DFT results

optPBE-vdW run on AuAgCu2 [Pmmm], neutral Ag-on-Cu antisite, 32-atom cell finished: N(E) within ~0.4 eV of E_F = 0.270 states/eV per atom
r²SCAN+SOC run on Ti2Pd3In [P-3m1] finished: N(E) within ~0.4 eV of E_F = 0.854 states/eV per atom
r²SCAN run on rhombohedral Hf2CSb [No. 166], Sb-site Ge, 1/7 substitution finished: N(E) within ~0.4 eV of E_F = 0.487 states/eV per atom
r²SCAN+SOC run on tetragonal YbCoIn5 [No. 123], In-site Pb (12-fold site), 1/20 substitution (remark: doubtful: the average over energy may be far from the value at the Fermi level itself, and can even change the other way) finished: N(E) within ~0.4 eV of E_F = 1.444 states/eV per atom
GGA-PBEsol run on monoclinic SrZn3 [No. 12] (remark: doubtful: it relaxed to a cell whose proportions differ from the given one's by over 8%) finished: N(E) within ~0.4 eV of E_F = 0.482 states/eV per atom
MS-PBEl run on 1T-HfTe2 [P-3m1], Mg substituting for Hf, 25% Mg finished: N(E) within ~0.4 eV of E_F = 0.457 states/eV per atom
MS-B86bl run on Ta3Nb4C3N4 [P3m1] finished: N(E) within ~0.4 eV of E_F = 0.448 states/eV per atom
GGA-PBEsol run on Hf2FeIr [P4/mmm], Ru substituting for Fe, 1 in 8 finished: N(E) within ~0.4 eV of E_F = 0.604 states/eV per atom, DOS spin polarization near E_F = 32.71 %, net spin magnetization integrated over the cell = 5.503 μ_B, max. atomic spin moment m_s = 1.164 μ_B
r²SCAN run on orthorhombic Rh5GaS8 [No. 22] finished: N(E) within ~0.4 eV of E_F = 0.330 states/eV per atom
TM run on LaPd9In2 [P4/mmm], Cd substituting for In, 1 in 4 finished: N(E) within ~0.4 eV of E_F = 0.721 states/eV per atom
SOGGA run on hexagonal BaAu4In6 [No. 187], neutral antisite Au on the In sublattice (11-fold site), 33-atom supercell finished: N(E) within ~0.4 eV of E_F = 0.372 states/eV per atom
GGA-PBEsol run on VPt5Ni6 [Immm], neutral Pt vacancy (site 3 of 3), 36-atom cell finished: N(E) within ~0.4 eV of E_F = 1.404 states/eV per atom
LDA run on rhombohedral Y2AlIr3 [No. 166] finished: N(E) within ~0.4 eV of E_F = 0.580 states/eV per atom
r²SCAN run on trigonal Ta3Nb2Mo2P7 [No. 156], Nb-site Zr (site 2 of 2), 1/6 substitution finished: N(E) within ~0.4 eV of E_F = 0.328 states/eV per atom
r²SCAN run on D019 Mn3Ga [P63/mmc], Fe substituting for Ga, 1 in 6 (remark: not the ground state) finished: N(E) within ~0.4 eV of E_F = 0.662 states/eV per atom, DOS spin polarization near E_F = -45.35 %, net spin magnetization integrated over the cell = 68.74 μ_B, max. atomic spin moment m_s = 3.786 μ_B
r²SCAN+rVV10 run on tetragonal Sc2NiAg [No. 123], neutral antisite Ag on the Sc sublattice, 32-atom supercell finished: N(E) within ~0.4 eV of E_F = 0.670 states/eV per atom
LDA run on orthorhombic PuSi [No. 62], Si-site Ge, x_Ge = 25% finished: N(E) within ~0.4 eV of E_F = 2.928 states/eV per atom, DOS spin polarization near E_F = 80.45 %, net spin magnetization integrated over the cell = 22.7 μ_B, max. atomic spin moment m_s = 4.924 μ_B
optB88-vdW run on B11 TiAu [No. 129], Ti-site Na, 1/16 substitution finished: N(E) within ~0.4 eV of E_F = 0.750 states/eV per atom
GGA-PBEsol run on monoclinic Co2NiB [No. 5], B-site C, 1/8 substitution finished: N(E) within ~0.4 eV of E_F = 1.031 states/eV per atom, DOS spin polarization near E_F = -49.05 %, net spin magnetization integrated over the cell = 20.24 μ_B, max. atomic spin moment m_s = 1.463 μ_B
HSE12s run on monoclinic Ca6AuZn5 [No. 12] finished: N(E) within ~0.4 eV of E_F = 0.560 states/eV per atom
HSE run on cubic Nb3Sn, Sn-site Fe, 1/8 substitution finished: N(E) within ~0.4 eV of E_F = 0.785 states/eV per atom, DOS spin polarization near E_F = -18.45 %, net spin magnetization integrated over the cell = 2.066 μ_B
r²SCAN run on Sn5Te6 [C2/m], P substituting for Te (site 1 of 2), 1 in 18 finished: N(E) within ~0.4 eV of E_F = 0.476 states/eV per atom
MVS run on Hf2NbAg [P4/mmm], neutral Hf vacancy, 32-atom cell finished: N(E) within ~0.4 eV of E_F = 0.943 states/eV per atom
r²SCAN-L run on hexagonal Ti4AuInC2 [No. 187] finished: N(E) within ~0.4 eV of E_F = 0.601 states/eV per atom
GGA-PBEsol run on δ-AuSn [No. 194], Au-site Si, 1/16 substitution finished: N(E) within ~0.4 eV of E_F = 0.359 states/eV per atom
r²SCAN run on trigonal Ta3NbW8 [No. 156] finished: N(E) within ~0.4 eV of E_F = 0.482 states/eV per atom
r²SCAN+D3(BJ) run on orthorhombic ZrMo2VS8 [No. 44], Mo-site Sc, 1/4 substitution finished: N(E) within ~0.4 eV of E_F = 0.392 states/eV per atom, DOS spin polarization near E_F = 20.35 %, net spin magnetization integrated over the cell = 3.559 μ_B, max. atomic spin moment m_s = 1.045 μ_B
v2-sregTM run on tetragonal SrY3Zn4 [No. 123] finished: N(E) within ~0.4 eV of E_F = 0.786 states/eV per atom
HSE run on monoclinic PdNiGe [No. 11] finished: N(E) within ~0.4 eV of E_F = 0.150 states/eV per atom
r²SCAN+SOC run on orthorhombic TiIrGe [No. 62] finished: N(E) within ~0.4 eV of E_F = 0.646 states/eV per atom
GGA-PBEsol run on Nb14WFe [P4/mmm] finished: N(E) within ~0.4 eV of E_F = 1.136 states/eV per atom
HSEsol run on SrMgCu10 [Pmmm], neutral Cu interstitial, 24-atom cell finished: N(E) within ~0.4 eV of E_F = 0.270 states/eV per atom